## LaBiFe2O6 in R32
HSE06 results
remark: doubtful: it includes the strain energy of another functional's geometry
energy of mixing from LaFeO3 and BiFeO3 in the R-3c structure: -2.041 meV/atom